DFT results

- bare Ru(0001), reaction Ta(NMe2)5 → C10H29N5Ta* + H* (by C-H scission; Ta(NMe2)5 = pentakis(dimethylamido)tantalum) at a full inhibitor layer of acetic acid (bound by AcOH → C2H3O2* + ½ H2; 7.6 per nm²), 1.57 nm² cell, gas at 10 Pa: transition-state theory on rev-vdW-DF2//r2SCAN+rVV10 (remark: not checked against measurements; from a constrained structure, not a true saddle; the inhibitors move aside, over an unknown barrier; with estimated vibrations) Arrhenius activation energy at 250 °C, relative to the adsorbed state 4.86 eV, log10 of the rate constant from the adsorbed state in s⁻¹ at 250 °C -37.3, log10 of the reactive sticking probability at 250 °C -52.8